r²SCAN+rVV10 run on one F atom on free-standing graphene with a divacancy rebuilt as three pentagons and three heptagons, in its as-landed position finished: harmonic frequency of the adsorbate's highest mode (frozen substrate) = 578 cm⁻¹, wavenumber of the guest's 2nd highest vibration in the harmonic approximation (sheet immobilised) = 266 cm⁻¹, ω_harm of the guest (3rd highest mode, frozen sheet) = 234 cm⁻¹
r²SCAN+rVV10 run on individual Si atom on an unsupported graphene layer without defects, in its as-landed position finished: harmonic frequency of the adsorbate's highest mode (frozen substrate) = 175 cm⁻¹, wavenumber of the guest's 2nd highest vibration in the harmonic approximation (sheet immobilised) = 114 cm⁻¹
r²SCAN+rVV10 run on free-standing 1H-WSe₂ monolayer with one top-face Se monovacancy and a single O atom on the sheet, translocation transition state (remark: the highest hop lies on one face, not in the crossing) finished: harmonic frequency of the adsorbate's highest mode (frozen substrate) = 679 cm⁻¹, 3rd highest harmonic frequency of the guest with the sheet frozen, imaginary given as negative = -134 cm⁻¹